DFT results

compound  space group  system  experiment  method  remark  result
TiSiN2O  Cc  -  -  LDA  doubtful  hole mass (harmonic mean over directions) 2.006 m_e
CdZnSe2  P-4m2  neutral V_Se center, 32-atom supercell, referenced to the pure elements  -  PET-OMat-S (machine-learned potential)  -  formation energy 2.54 eV
RuPd4AlI2  I4/mmm  sheet, 2 layers  -  PBE+D3(BJ)  -  cleavage energy 0.50 J/m²
zinc-blende SiGe  F-43m  -  Si0.5Ge0.5 (alloy, amorphous): optical gap = 1.45 eV (film, hydrogenated a-Si,Ge:H, about 50 at.% Ge, glow discharge, Tauc plot)  HSE06  -  computed band gap 1.11 eV
Mg3Zn2O5  R-3m  neutral V_O center (next to 3 Mg and 3 Zn), periodic cell with 40 atoms  -  PBEsol  -  computed widest gap near the Fermi level 1.251 eV; computed gap between filled and empty levels 1.251 eV
ferroelectric orthorhombic HfO2(100) surface  -  5.2 Å thin film  -  PBEsol  -  ionization potential 7.44 eV
alpha′-CoFe(110) surface  -  16.1 Å thin film  -  PBE  -  mean distance to the nearest neighbour 2.437 Å; distance between the film's outermost nuclei 14.14 Å; shortest distance between two atoms 2.361 Å
Cr3Ga  Pm-3n  Ge_Ga center, doped with 12.5% germanium  -  PBE  -  density of states within about 0.4 eV of the Fermi level 0.662 states/eV per atom
Al2GaPAs2  P1  -  -  PET-MAD-S 1.6 (machine-learned potential)  -  longitudinal speed of sound in a polycrystal 5.744 km/s; transverse speed of sound in a polycrystal 3.316 km/s; elastic Debye temperature 390.8 K
TaWMo2N4  P3m1  B_N center (next to 3 Mo and 3 W), doped with 25% boron  -  PBEsol  -  density of states within about 0.4 eV of the Fermi level 0.281 states/eV per atom
GeSi2  Cm  -  -  PBEsol  -  computed widest gap near the Fermi level 0.319 eV; computed gap between filled and empty levels 0.319 eV
Co2Ni2Cu(10-11) surface  R-3m  8.5 Å thin film  -  LDA  -  density of states within about 0.2 eV of the Fermi level 1.245 states/eV per atom; spin polarisation near the Fermi level -72.18 %; largest spin moment on one atom 1.779 μB